Computed values

| Compound | Space group | System | Method | Remark | Result |
|---|---|---|---|---|---|
| elementary step SiH₃F* + * → SiH₃* + F* on tetragonal WSi₂(112) with Si termination | - | - | harmonic transition-state theory on optB88-vdW//rev-vdW-DF2 | the same calculation in rev-vdW-DF2 missed its lab check on barriers | base-10 logarithm of the forward reaction rate constant in s⁻¹ at 200 °C 4.5; base-10 logarithm of the forward reaction rate constant in s⁻¹ at 300 °C 5.6; base-10 logarithm of the forward reaction rate constant in s⁻¹ at 400 °C 6.4; log10 of the reverse rate constant in s⁻¹ at 300 °C, per site at unit coverages -4.5; log10 of the reactive sticking probability at 300 °C -6.6 |
| m-HfO₂ | - | N dopant on an O site adjacent to a H interstitial, charge 0, at a 3-fold site of O, C1 symmetry, local vibrational mode: the 2nd highest of 2, a bend or wag of H across its bond to N | HSE06 at r2SCAN's lattice | - | harmonic frequency ω 933 cm^-1 |
| gas-phase reaction TeH(OEt) → TeH(OH) + C2H4 | - | - | r2SCAN-D4//PBE0-D3(BJ) | not checked against measurements | 298 K reaction enthalpy 69.5 kJ mol⁻¹ |
| silanol-terminated alpha-cristobalite SiO₂ (101) surface, 4.9 OH nm⁻², all single silanols | - | etch step (*O)3Si(OH) + H2O(g) → (*O)2Si(OH)2 + *OH (H2O breaking the Si-O back bond), 1.63 nm² slab cell | ωB97M-V//r2SCAN+rVV10 | not checked against measurements | reactant adsorption energy before reaction (negative means binding) -0.66 eV; energy change from the separated reactants to the product 0.38 eV; reaction energy relative to the separated reactants, at the most favorable site found -0.12 eV |
| substitutional N on the O site in amorphous In-Zn-O (In:Zn = 1:3) | - | E_F = E_C, relative to ½N₂ and ½O₂, O site bonded in the pristine host to Zn at 1.95, 1.99 and 2.04 Å and In at 2.08 Å | DD-PBE0 | a learned potential made the glass; not checked against measurements, and a related check on crystals missed; a single hole may be bound too weakly; one site in one model; may include the glass's own relaxation | energy of formation for charge state 0 4.78 eV |
| low-density a-InGaZnO₄ (ρ = 5.53 g/cm³) | - | O atom (neighbours Zn at 1.95 Å (which has 3 O), Zn at 1.95 Å (4 O), In at 2.08 Å (5 O); 3.38 Å from the defect) at an O vacancy (charge 0; the missing O was bonded to 1 In, 1 Ga and 2 Zn; nearest metals In at 1.9 Å, Zn at 2.0 Å, Zn at 2.2 Å, Ga at 2.3 Å and Zn at 3.6 Å) | HSE06 ΔSCF on r2SCAN geometries | not checked against measurements; a learned potential made the glass | ΔBE(O 1s) relative to the O mean in the defect-free film -0.98 eV |
| P–O bond cleavage in PH(O)(OCH₂CH₃)-OCH₂CH₃ via acid hydrolysis with H₃O⁺ in water | - | plus 3 explicit H2O, etchant conc. 1 M, proceeding associatively | LC-ωPBE-D3(BJ)/SMD//B3LYP-D4 | this method missed its lab check; the change with temperature is unreliable; a lower path may exist; probably too high, as the hydronium must stay beside the bond | log10 of the Eyring rate constant per bond (s⁻¹) at 80 °C and 1 M etchant -7.2; log10 of the Eyring rate constant per bond (s⁻¹) at 160 °C and 1 M etchant -5.1 |
| Al(CH₃CH(CH₂)CH₃)2Br surface species on the Al-terminated (110) facet of Al₃Ta | - | - | rev-vdW-DF2 | some starts fell apart, so it may be short-lived | shortest bond between an Al atom of the adsorbate and an Al atom of the surface 2.68 Å; nearest surface Ta distance from adsorbate Al 2.83 Å; nearest surface Al distance from adsorbate Br 2.54 Å; nearest surface Al distance from adsorbate C 2.28 Å; intramolecular Al–Br bond length of the adsorbed species 2.63 Å; longest intra-adsorbate Al-C bond length 2.20 Å |
| aqueous cleavage of the Zn-O bond of Zn(OH)(H2O)2-OIn(OH)2(H2O) (a cluster model of an oxide of In, Ga, Zn or Sn, such as IGZO or ITO) by acid hydrolysis with H3O⁺ | - | 3 additional explicit water molecules, 1 M etchant, hydrolysis | LC-ωPBE-D3(BJ)/SMD//B3LYP-D4 | this method missed its lab check; the change with temperature is unreliable; the metal has fewer neighbors than in many solids, so may react far more easily than its film; the metal may hold too few waters; ωB97M-V's barriers on metals are below measured ones; forms with a further bridge, which can be much lower, were left out | log10 of the Eyring rate constant per bond (s⁻¹) at 80 °C and 1 M etchant 8.3; log10 of the Eyring rate constant per bond (s⁻¹) at 160 °C and 1 M etchant 9.0 |
| wurtzite Al0.67Sc0.33N with Ca on 2.08% of the cation sites and Hf on 2.08% of the cation sites | - | stress-free, one quasi-random Al30Sc16HfCaN48 cell | DFT-r2SCAN | - | stiffened longitudinal acoustic velocity along c 8.45 km/s |
| Al₀.₆₇Sc₀.₃₃N in the layered hexagonal phase constrained flat, with anion-site O at 6.25% and compensating cation vacancies at 2.08% of cation sites | - | 0 GPa, Al₃₁Sc₁₆N₄₅O₃ quasirandom supercell, single configuration | r2SCAN+rVV10 | not checked against measurements | a-axis lattice constant 3.427 Å; c 4.281 Å |
| BP | F-43m | slip by 1/2[1-10] on (111), in the glide set | DFT-r2SCAN | - | magnitude of the slip vector 3.208 Å |
| single Pd adatom on the Pd(100) surface | - | - | transition-state theory on RPBE with PBEsol's prefactor | the same calculation in r2SCAN+rVV10 missed its lab check on barriers; the slab's magnetism may be an artefact | adatom hop rate per path along the easy diffusion direction at 25 °C 21 s⁻¹; adatom hop rate per path along the easy diffusion direction at 100 °C 3600 s⁻¹; adatom hop rate per path along the easy diffusion direction at 250 °C 1.3e+06 s⁻¹; adatom hop rate per path along the easy diffusion direction at 400 °C 3.3e+07 s⁻¹ |
| amorphous indium gallium zinc oxide with an atomic ratio of In:Ga:Zn = 3:1:1 | - | O atom (bonded to 3 In and 1 Zn; 3.28 Å from the defect) at interstitial H (charge +1; as a hydroxyl; nearest metals Ga at 2.5 Å, Zn at 2.6 Å, In at 2.7 Å, In at 2.9 Å and In at 3.1 Å) | LAK on r2SCAN geometries | such values missed their lab check; a learned potential made the glass | ¹⁷O NMR quadrupolar coupling parameter C_Q 3.44 MHz |
| gaseous BCl2(NHMe) | - | name: dichloro(methylamino)borane | r2SCAN-D4//ωB97X-D3(BJ) | not checked against measurements; the ion is at best metastable | E(neutral) − E(anion) at the anion's equilibrium geometry 0.81 eV |
| Ca + Au system (two neutral atoms in free space) | - | lowest-energy electronic solution found, head-on encounter, energy as E_CM | scalar-relativistic ωB97M-V | not checked against measurements | minimum internuclear distance at a collision energy of 1000 eV 0.633 Å; minimum internuclear distance at a collision energy of 3000 eV 0.4473 Å |